An O atom (of a hydroxyl; neighbours Zn at 1.96 Å (which has 4 O), In at 2.13 Å (5 O); H at 0.966 Å; 0.97 Å from the defect) at interstitial H (charge +1; as a hydroxyl; nearest metals Zn at 2.5 Å, In at 2.7 Å, Ga at 3.2 Å, Ga at 3.4 Å and Zn at 3.5 Å) in InGaZnO4 (amorphous, low density, 5.24 g/cm³) was studied in LAK on r2SCAN geometries (remark: such values missed their lab check; a learned potential made the glass), where its quadrupole coupling C_Q of ¹⁷O equals -6.52 MHz and its field-gradient asymmetry η equals 0.57. Within LAK on r2SCAN geometries, an O atom (bonded to 2 Ga and 1 Zn at 1.82 to 1.95 Å) in amorphous indium gallium zinc oxide with an atomic ratio of In:Ga:Zn = 2:2:1 (quenched, defect-free, sample ID 5) (remark: such values missed their lab check; a learned potential made the glass) is found to have a quadrupole coupling C_Q of ¹⁷O of 5.24 MHz. Within LAK on r2SCAN geometries, an O atom (bonded to 1 In, 1 Ga and 2 Zn; 2.68 Å from the defect) at an O vacancy (charge 0; the missing O was bonded to 2 In and 2 Zn; nearest metals Zn at 1.7 Å, In at 2.0 Å, In at 2.1 Å, Zn at 2.4 Å and In at 3.2 Å) in amorphous indium gallium zinc oxide with an atomic ratio of In:Ga:Zn = 1:1:2 (remark: such values missed their lab check; a learned potential made the glass) is found to have a quadrupole coupling C_Q of ¹⁷O of -3.26 MHz. Within LAK on r2SCAN geometries, an O atom (bonded to 3 Ga at 1.87 to 1.91 Å) (the higher in coupling of 2 such) in amorphous Ga2O3 (defect-free, quenched sample 4) (remark: such values missed their lab check; a learned potential made the glass) is found to have a quadrupole coupling C_Q of ¹⁷O of 5.59 MHz. Within LAK on r2SCAN geometries, an O atom (bonded to 2 In and 1 Zn at 1.98 to 2.21 Å) in amorphous In-Ga-Zn oxide (In:Ga:Zn = 3:1:2) (defect-free, quenched sample 1) (remark: such values missed their lab check; a learned potential made the glass) is found to have a quadrupole coupling C_Q of ¹⁷O of 3.44 MHz. Within r²SCAN, an O atom (bonded to 2 In and 1 Zn at 1.95 to 2.07 Å) in amorphous indium gallium zinc oxide with an atomic ratio of In:Ga:Zn = 5:1:6 (quenched, defect-free, sample ID 1) (remark: such values missed their lab check; a learned potential made the glass) is found to have a quadrupole coupling C_Q of ¹⁷O of 3.85 MHz and a field-gradient asymmetry η of 0.48. An O atom (bonded to 3 In; 2.83 Å from the defect) at an O vacancy holding one H (charge +1; as H on metal; the missing O was bonded to 3 In and 1 Ga; nearest metals Ga at 1.7 Å, In at 2.2 Å, In at 2.5 Å, Ga at 3.3 Å and In at 3.4 Å) in amorphous indium gallium oxide with an atomic In:Ga ratio of 3:1 was studied in HSE06 on r2SCAN geometries (remark: such values missed their lab check; a learned potential made the glass), where its quadrupole coupling C_Q of ¹⁷O equals 6.17 MHz. Within HSE06 on r2SCAN geometries, an O atom (bonded to 1 In, 1 Ga and 1 Zn; 3.21 Å from the defect) (the higher in coupling of 2 such) at an O vacancy (charge +2; the missing O was bonded to 2 Ga and 1 Zn; nearest metals Ga at 2.3 Å, Zn at 2.7 Å, Ga at 3.2 Å, Ga at 3.4 Å and Zn at 3.5 Å) in amorphous indium gallium zinc oxide with an atomic ratio of In:Ga:Zn = 1:3:2 (remark: such values missed their lab check; a learned potential made the glass) is found to have a quadrupole coupling C_Q of ¹⁷O of 6.57 MHz. An O atom (bonded to 1 In and 3 Zn; 3.43 Å from the defect) at an O vacancy (charge +2; the missing O was bonded to 4 Zn; nearest metals Zn at 2.2 Å, Zn at 2.3 Å, Zn at 2.5 Å, Zn at 2.6 Å and Zn at 2.7 Å) in amorphous indium gallium zinc oxide with an atomic ratio of In:Ga:Zn = 1:3:6 was studied in HSE06 on r2SCAN geometries (remark: such values missed their lab check; a learned potential made the glass), where its quadrupole coupling C_Q of ¹⁷O equals -3.60 MHz. Within HSE06 on r2SCAN geometries, an O atom (bonded to 1 In and 3 Zn at 1.93 to 2.20 Å) in amorphous indium zinc oxide with an atomic In:Zn ratio of 1:3 (quenched, defect-free, sample ID 4) (remark: such values missed their lab check; a learned potential made the glass) is found to have a quadrupole coupling C_Q of ¹⁷O of 2.50 MHz. Within LAK on r2SCAN geometries, an O atom (bonded to 1 In and 2 Ga; 3.45 Å from the defect) at an O vacancy holding two H (charge 0; as two H on metals; the missing O was bonded to 1 Ga and 3 Zn; nearest metals Zn at 1.7 Å, Zn at 1.9 Å, Zn at 1.9 Å, Ga at 2.4 Å and In at 3.5 Å) in amorphous indium gallium zinc oxide with an atomic ratio of In:Ga:Zn = 1:2:1 (remark: such values missed their lab check; a learned potential made the glass; includes a lasting rearrangement of the glass) is found to have a quadrupole coupling C_Q of ¹⁷O of 6.11 MHz. An O atom (bonded to 3 In and 1 Zn; 2.18 Å from the defect) at interstitial H (charge -1; as a hydroxyl; nearest metals Zn at 2.6 Å, In at 2.7 Å, In at 2.8 Å, Zn at 2.9 Å and In at 3.1 Å) in amorphous indium zinc oxide with an atomic In:Zn ratio of 2:1 was studied in r²SCAN (remark: such values missed their lab check; a learned potential made the glass; it may ionize in a larger cell; metals trap two of the electrons, and in HSE06 such forms are almost never as stable as charge +1), where its quadrupole coupling C_Q of ¹⁷O equals 3.91 MHz and its field-gradient asymmetry η equals 0.61.